Computed values

r2SCAN+rVV10 gives TbInZrS5 [C2/m] (remark: 4f levels left out) a calculated electronic band gap of 0.5 eV. r2SCAN gives Fe4Ni2Pt [Cmmm] a theoretical density of 10.47 g/cc, an energy above the convex hull of competing phases of 21 meV per atom, a cohesive energy (E_coh) of 4.96 eV atom⁻¹ and a DOS(EF) of 0.65 per eV per atom. r2SCAN predicts that a (110) slab of PdGaAl [F-43m] has an E_vac − EF of 4.5 eV. r2SCAN gives LaW2N3 [I-4m2] a cell volume per atom of 14 Å³/atom.